Simulation summary

[transition-state theory on r²SCAN+rVV10] Ru (0001), bare, reaction imidazole → N2C3H3* + H* (by N-H scission), supercell area 1.01 nm², p_gas = 10 Pa (remark: this method missed its lab check on sticking probabilities; assumes that the H is carried off; with estimated vibrations): log10 of the site-normalized net reaction rate in s⁻¹ at 150 °C, with competing channels neglected = 4.5, log10 of the site-normalized net reaction rate in s⁻¹ at 250 °C, with competing channels neglected = 4.4, log10 of the site-normalized net reaction rate in s⁻¹ at 350 °C, with competing channels neglected = 4.4, log10 of the site-normalized net reaction rate in s⁻¹ at 450 °C, with competing channels neglected = 4.4
[optB88-vdW//r²SCAN+rVV10] Cu (111), bare, reaction [C8H17O3P]H* + Hf(NMe2)4 → [C8H17O3P]Hf(NMe2)3* + HNMe2 (Hf(NMe2)4 = tetrakis(dimethylamido)hafnium) at a full inhibitor layer of octylphosphonic acid (bound by OctPO3H2 → PC8H18O3* + ½ H2; 5.4 per nm²), less one molecule per cell,, lateral cell area: 1.48 nm² (remark: not checked against measurements; from a constrained structure, not a true saddle; the reference layer relaxed to a lower form): TS energy relative to separated reactants = 3.76 eV, activation energy Ea referenced to the adsorbed state = 4.47 eV
[transition-state theory on optB88-vdW//r²SCAN+rVV10] bare Co(0001), reaction Hf(NMe2)4 → Hf(NMe2)3* + NMe2* (Hf(NMe2)4 = tetrakis(dimethylamido)hafnium) at a full inhibitor layer of butylphosphonic acid (bound by BuPO3H2 → PC4H10O3* + ½ H2; 5.4 per nm²), 1.47 nm² cell, gas at 10 Pa (remark: not checked against measurements; a surface atom is drawn up, over an unknown barrier; from a constrained structure, not a true saddle; the final products' energy is unknown; the top may be a constrained point on the way into the layer; with estimated vibrations): log10 of the site-normalized net reaction rate in s⁻¹ at 150 °C, with competing channels neglected = -57.2, log10 of the site-normalized net reaction rate in s⁻¹ at 250 °C, with competing channels neglected = -47.3, log10 of the site-normalized net reaction rate in s⁻¹ at 350 °C, with competing channels neglected = -40.5
[transition-state theory on r²SCAN+rVV10] bare cubic TaN(100), distorted, reaction [C6H5N]H* + MoO2Cl2 → [C6H5N]MoO2Cl* + HCl at a full inhibitor layer of aniline (bound by aniline → C6H6N* + ½ H2; 3.9 per nm²), 1.54 nm² cell, gas at 10 Pa (remark: not checked against measurements; from a constrained structure, not a true saddle; its electronic state is in doubt; the adsorbed precursor is ionized, so this holds only at about one per cell; the ideal slab's distortion is peculiar to this cell; with estimated vibrations): log10(ν / s⁻¹) of the reaction out of the adsorbed state at 400 °C = 9.9, log k (base 10, k in s⁻¹) for the surface reaction from the adsorbed state at 400 °C = -10.3
[r²SCAN+rVV10] amorphous SiO2 surface bearing 4.1 OH groups per nm², reaction O-H* + Ru(tmm)(CO)3 → O-Ru(CO)3(tmm·H)* (Ru(tmm)(CO)3 = tricarbonyl(trimethylenemethane)ruthenium) at a full inhibitor layer of phenylphosphonic acid (bound by PhPO3H2 + OH* → PC6H6O3* + H2O; 3.4 per nm²), less one molecule per cell,, lateral cell area: 1.45 nm² (remark: one patch of a glass that a learned potential made; the slab has a lower form): length of the reacting H–C bond in the transition-state structure = 1.31 Å, length of the reacting Ru–O bond in the transition-state structure = 3.49 Å, length of the reacting O–H bond in the transition-state structure = 1.44 Å, length of the reacting Ru–C bond in the transition-state structure = 2.43 Å
[transition-state theory on rev-vdW-DF2//r²SCAN+rVV10] amorphous HfO2 surface bearing 6.7 OH groups per nm², diethylzinc adsorbed on a full inhibitor layer of aniline (bound by aniline + OH* → C6H6N* + H2O; 4.2 per nm²), supercell area 1.19 nm², p_gas = 10 Pa (remark: not checked against measurements; one patch of a glass that a learned potential made; with estimated vibrations): log10 of the equilibrium site occupancy (fraction of sites) by the intact molecule at 250 °C, neglecting reactions = -9.3
[r²SCAN+rVV10] W (110), bare, reaction MoCl5 → MoCl5* (between the inhibitors) at a full inhibitor layer of pinacolborane (bound by HBpin → BC6H12O2* + ½ H2; 2.7 per nm²), lateral cell area: 1.48 nm² (remark: not checked against measurements; the inhibitors move aside, over an unknown barrier; the top may be a constrained point on the way into the layer): TS energy relative to separated reactants = -1.15 eV
[rev-vdW-DF2//r²SCAN+rVV10] pristine TiN(100), Mo(CO)6 adsorbed on a full inhibitor layer of HCOOH (bound by HCOOH → CHO2* + ½ H2; 5.6 per nm²), less one molecule per cell,, lateral cell area: 1.78 nm² (remark: not checked against measurements; its electronic state is in doubt): ΔE_ads for the molecularly adsorbed state (negative = stable) = -0.71 eV
[transition-state theory on rev-vdW-DF2//r²SCAN+rVV10] Cu2O(100) with 5.6 bridging OH per nm² (a model of copper's native oxide), carrying the product of O-H* + MoO2(acac)2 → O-MoO2(acac)* + Hacac, reaction MoO2(acac)* + H2 → MoHO(OH)(acac)*, 1.43 nm² cell, gas at 10 Pa (remark: not checked against measurements; the precursor's own reaction is doubtful; with estimated vibrations): log k (base 10, k in s⁻¹) for the surface reaction from the adsorbed state at 250 °C = -1.0
[optB88-vdW//r²SCAN+rVV10] amorphous Si3N4 with 4.3 F and 4.3 NH per nm², reaction F* + Hf(MeCp)2Me(OMe) → OMe* + Hf(MeCp)2MeF (Hf(MeCp)2Me(OMe) = methoxo(methyl)bis(methylcyclopentadienyl)hafnium), 1.16 nm² cell (remark: r2SCAN+rVV10 missed its lab check on barriers; a higher saddle may lie on the way; its edge-sharing tetrahedra may be unusually reactive; one patch of a glass that a learned potential made; the slab has a lower form): activation energy Ea referenced to the adsorbed state = 1.04 eV, TS energy relative to separated reactants = -0.17 eV
[transition-state theory on rev-vdW-DF2//r²SCAN+rVV10 (no better than guessing on published processes)] uncovered Cu(111) compared with a SiOCH surrogate, methylated amorphous SiO2 carrying 2.8 Si-bound CH3 and 1.4 OH per nm², initial uptake of bis(2,4-dimethylpentadienyl)ruthenium with no inhibitor, precursor pressure of 10 Pa (remark: this method missed its lab check on sticking probabilities; first steps on ideal surfaces, not a film's selectivity; one patch of a glass that a learned potential made; the slab may have a lower form; this approach missed its lab check on selectivity; uptake on Cu(111) may be too high; uptake on SiOCH may be too low): log10 of the ratio of the uptake rate on Cu(111) to that on SiOCH at 150 °C = 3.0, log10 of the ratio of the uptake rate on Cu(111) to that on SiOCH at 250 °C = 2.4, log10 of the ratio of the uptake rate on Cu(111) to that on SiOCH at 350 °C = 2.0
[transition-state theory on ωB97M-V//r²SCAN+rVV10] Si0.5Ge0.5(100)-(2×1), with one H on each dimer atom, SiCl4 adsorbed, 1.22 nm² cell (remark: not checked against measurements; one random arrangement of the alloy): lg(k_des/s⁻¹), molecular desorption, T = 150 °C = 11.8, lg(k_des/s⁻¹), molecular desorption, T = 250 °C = 12.6, lg(k_des/s⁻¹), molecular desorption, T = 350 °C = 13.1